Within transition-state theory on RPBE//r2SCAN+rVV10, the etch step (*O)SiCl3 + HCl(g) → *OH + SiCl4(g) (HCl breaking the last Si-O back bond; once the site has reacted with 2 HCl) on α-cristobalite SiO2(101) with 4.9 single silanols per nm² (1.63 nm² cell) (remark: r2SCAN+rVV10 missed its lab check on barriers) is found to have a log10 of the reaction rate per free site in s⁻¹ from the gas phase at 1 Torr and 25 °C of -31.0, a log10 of the reaction rate per free site in s⁻¹ from the gas phase at 1 Torr and 250 °C of -16.8, a log10 of the reaction rate per free site in s⁻¹ from the gas phase at 1 Torr and 600 °C of -9.2 and a log10 of the elementary-step rate constant in s⁻¹ from the adsorbed state at T = 25 °C of -22.9.

The reaction H2O(g) → OH* + H* (dissociative adsorption; OH goes to the Ge atom and H to the Sn atom) at the two atoms of one dimer (bare Ge and bare Sn) on clean (001) surface of germanium with 2×1 periodicity (2.56 nm² surface cell) was studied in transition-state theory on r2SCAN+rVV10 (remark: this method missed its lab check on barriers), where its log10 of the reaction rate per free site in s⁻¹ from the gas at 1 Torr and 300 °C equals -1.6, its log10 of the reaction rate per free site in s⁻¹ from the gas at 1 Torr and 400 °C equals -1.0, its log10 of the reaction rate per free site in s⁻¹ from the gas at 1 Torr and 500 °C equals -0.6, its log10 k_ads→TS (k in s⁻¹) at 300 °C equals 3.2, its log10 k_ads→TS (k in s⁻¹) at 400 °C equals 4.5 and its log10 k_ads→TS (k in s⁻¹) at 500 °C equals 5.5.

The etch step (*N)3SiF + HF(g) → (*N)2SiF2 + *NH (HF breaking the Si-N back bond) on β-Si3N4(10-10) with 4.5 NH2 and 4.5 NH per nm² (1.32 nm² cell) was studied in transition-state theory on rev-vdW-DF2//r2SCAN+rVV10 (remark: r2SCAN+rVV10 missed its lab check on barriers; a higher saddle may lie on the way), where its log10 of the reaction rate per free site in s⁻¹ from the gas phase at 1 Torr and 250 °C equals -5.8, its log10 of the reaction rate per free site in s⁻¹ from the gas phase at 1 Torr and 600 °C equals -2.4, its log10 of the elementary-step rate constant in s⁻¹ from the adsorbed state at T = 25 °C equals -17.2, its log10 of the elementary-step rate constant in s⁻¹ from the adsorbed state at T = 250 °C equals -4.5 and its log10 of the elementary-step rate constant in s⁻¹ from the adsorbed state at T = 600 °C equals 2.3.

The etch step (*Ge)2GeF2 + H2O(g) → (*Ge)GeF2(OH) + *GeH (H2O breaking the Ge-Ge back bond; once the site has reacted with 1 F2) on F/Ge(100)-(2×1) with F-Ge-Ge-F dimers (1.28 nm² surface cell) was studied in transition-state theory on HSE06-D3(BJ)//r2SCAN+rVV10 (remark: r2SCAN+rVV10 missed its lab check on barriers), where its log10 of the reaction rate per free site in s⁻¹ from the gas phase at 1 Torr and 25 °C equals -12.3, its log10 of the reaction rate per free site in s⁻¹ from the gas phase at 1 Torr and 250 °C equals -6.2, its log10 of the reaction rate per free site in s⁻¹ from the gas phase at 1 Torr and 600 °C equals -2.8, its log10 of the elementary-step rate constant in s⁻¹ from the adsorbed state at T = 25 °C equals -11.8, its log10 of the elementary-step rate constant in s⁻¹ from the adsorbed state at T = 250 °C equals -1.4 and its log10 of the elementary-step rate constant in s⁻¹ from the adsorbed state at T = 600 °C equals 4.1.